First-principles data

Crystal, System, Theory, Result
SiH(CH3)3 + CH3OH → SiH(CH3)2(OCH3) + CH4 (gas-phase protonolysis), -, ωB97X-D3(BJ), entropy of the singlet transition state relative to the separated reactants at 298 K and 1 bar -154.2 J/(mol K); ZPVE term in the enthalpy barrier for the singlet channel with respect to infinitely separated reactants -4.2 kJ/mol
gas-phase reaction MoH2Cp2 + SiH3OH → MoH(OSiH3)Cp2 + H2, "second reactant: a molecular model of a lone silanol, in its smallest model; surface modeled: silica", ωB97X-D3(BJ), entropy of the singlet transition state relative to the separated reactants at 298 K and 1 bar -157.3 J/(mol K); ZPVE term in the enthalpy barrier for the singlet channel with respect to infinitely separated reactants -8.3 kJ/mol
abstraction reaction SiH2(CH3)2 + OH → SiH(CH3)2 + H2O in the gas phase, -, ωB97X-D3(BJ), entropy of the doublet transition state relative to the separated reactants at 298 K and 1 bar -103.4 J/(mol K); zero-point energy correction to the activation enthalpy from separated reactants (doublet pathway) 2.7 kJ/mol
gas-phase oxidative addition CoCp(CO) + NH3 → CoH(NH2)Cp(CO), -, ωB97X-D3(BJ), "ΔS‡(298 K, 1 bar) from separated reactants on the triplet surface -135.2 J/(mol K); zero-point vibrational energy (ZPVE) contribution to the enthalpy of activation from the isolated reactants on the triplet surface -8.3 kJ/mol"